{"formula": "the reaction Rh(EtCp)(cod)* → Rh(cyclo[C(CHCH3)CHCHCHCH])(cod)* + H* on Rh(111) precovered with 5.7 NH per nm²", "case": "1.57 nm² cell, cod: 1,5-cyclooctadiene", "xc": "rev-vdW-DF2", "transition-state C–H bond length for the bond being broken [angstrom]": 1.43, "imaginary frequency of the transition state (magnitude, rigid slab) [cm-1]": 816, "q_Bader(ads) at the TS [e]": -0.06, "ZPE difference between transition state and initial state [eV]": -0.26}